DFT results

formula  space group  system  functional  remark  result
inverse spinel O₄SnZn₂  Imma  native zinc interstitial (Znᵢ)  hybrid DFT (HSE06)  further charges may be stable  (2+/1+) charge transition level above the VBM 2.71 eV; (2+/1+) charge transition level below the CBM 0.11 eV; (1+/0) charge transition level above the VBM 2.79 eV; (1+/0) charge transition level below the CBM 0.03 eV
Ba2CaTeO6  Fm-3m  K on Ba's site, in the growth that favours it most  r²SCAN with HSE06 band edges  further charges may be stable  defect formation energy at the valence band maximum (q = +1) 1.50 eV; defect formation energy at the valence band maximum (q = 0) 0.96 eV; defect formation energy at the valence band maximum (q = -1) 1.78 eV
AgInMg₂Se₄  Cm  tin dopant on an indium site (Sn(In))  r²SCAN+rVV10 with HSE06 band edges  further charges may be stable  unpaired electron number in the q = +1 state 0.00; unpaired electron number in the q = 0 state 1
AsCrS₄  C2/m  -  hybrid DFT (HSE06)  -  computed monolayer band gap 0.72 eV
Ba2SrWO6  R-3  N on O's site  r²SCAN with HSE06 band edges  -  emission FWHM at room temperature for electron capture in charge state 0 0.76 eV
BaGeO₆Te  P312  tellurium vacancy (V(Te)), at the allowed chemical potentials that minimize its formation energy  r²SCAN with HSE06 band edges  -  formation energy (E_F = E_g/2) 8.91 eV
Bi₄Ge₀.₂Sn₀.₈Te₇  P3̄m1  random solid solution  r²SCAN+rVV10  -  average first-neighbour Ge–Te interatomic distance 3.03 angstrom; average first-neighbour Sn–Te interatomic distance 3.14 angstrom
K-phase YSiO2N  C2/c  Si vacancy, site 8f at 0.22 0.46 0.12, in the growth that favours it most  r²SCAN with HSE06 band edges  further charges may be stable; By its imaginary polar vibration the perfect crystal would distort at 0 K, and these numbers are for the undistorted form  formation energy (E_F = E_g/2) 5.97 eV
AgIn₂PSe₂  I4̄m2  indium antisite on the silver site (In(Ag))  r²SCAN+rVV10 with HSE06 band edges  further charges may be stable  (2+/1+) charge transition level above the VBM 0.82 eV; (2+/1+) charge transition level below the CBM 0.04 eV; (1+/0) charge transition level above the VBM 0.85 eV; (1+/0) charge transition level below the CBM 0.01 eV
C8H16CoO12  P-1  (001) surface, ending in H over H and O, from the bulk band edges  r²SCAN+U+rVV10  -  E_vac − E_VBM 4.7 eV
Rb2AgAs3Se6  P21/c  Pr on Ag's site  r²SCAN+rVV10 with HSE06 band edges  further charges may be stable; 4f levels left out  (2+/0) charge transition level above the VBM 0.63 eV; (2+/0) charge transition level below the CBM 1.51 eV
B₂F₁₀HPr (100)  P2₁/m  terminated by F (out of F₃B), with F, B (out of FB), 2 F, F (out of FB), F₂B (out of F₃B) and Pr beneath, from the bulk band edges  hybrid DFT (HSE06)  4f levels left out  E_vac − E_VBM 12.5 eV
CoMn₇  Im3̄m  neutral cobalt vacancy (V(Co)), Co-rich growth conditions  DFT (r2SCAN)  -  formation energy before relaxation 1.49 eV; ΔM_tot -0.3 μ_B
AsBaSe₃  P2₁/c  chlorine dopant on a selenium site (Cl(Se)), Wyckoff 4e, x = 0.13, y = 0.19, z = 0.95  DD-RSH-CAM  further charges may be stable  (1+/1-) charge transition level above the VBM 1.44 eV; (1+/1-) charge transition level below the CBM 1.42 eV
Ir₃La₂Mn (011̄2)  R3̄m  terminated by a half layer of MnIr, with La beneath  DFT (r2SCAN)  -  specific surface energy 1.4 J m⁻²
orthorhombic Bi2Se3  Pnma  Bi vacancy, site 4c at 0.01 0.25 0.17  hybrid DFT (HSE06)  -  (3+/1+) charge transition level above the VBM 0.47 eV; (3+/1+) charge transition level below the CBM 1.06 eV; (1+/3-) charge transition level above the VBM 0.85 eV; (1+/3-) charge transition level below the CBM 0.68 eV
Hf₃Te₂  I4/mmm  dilute Sc impurity  r²SCAN+rVV10  it replaces Hf; with a chemical potential of -0.29 eV for the replaced atom  impurity solution energy relative to its pure element -0.66 eV
GeSSe (100)  P2₁/c  SeS-terminated, with Ge beneath, from the bulk band edges  r²SCAN+rVV10  -  E_vac − E_VBM 6.2 eV
Sn₀.₄₈₉Ca₀.₅₁₁Te  Fm3̄m  random solid solution  r²SCAN+rVV10  -  E_form -1.1 eV/atom
Ga2O3  -  C migration by the interstitial mechanism, β-phase, charge +4  DFT (r2SCAN)  this method missed its lab check  E_m along [0 1 0] 1.43 eV
IrSe₄Te  C2/m  -  r²SCAN+rVV10  -  computed E_gap with SO coupling 0.00 eV
AlMo₂W (011)  Ama2  terminated by a half layer of Mo, with Mo₂Al beneath and, on the other side, terminated by a half layer of Mo, with WMoAl beneath  DFT (r2SCAN)  -  average surface energy 2.98 J m⁻²; azimuthally averaged mean surface stress (tensile > 0) 2.3 N/m
monoclinic HfO₂  -  carbon-tin pair (C(O)–Sn(Hf))  hybrid DFT (HSE06)  some electrons of C_O–Sn_Hf(-4) may be the host's own  (2-/4-) charge transition level above the VBM 5.57 eV; (2-/4-) charge transition level below the CBM 0.12 eV
Ag₂Al₂S₃Se (110)  C2  Se-terminated, with Al beneath, from the bulk band edges  DFT (r2SCAN)  -  conduction band minimum below the vacuum level 4.0 eV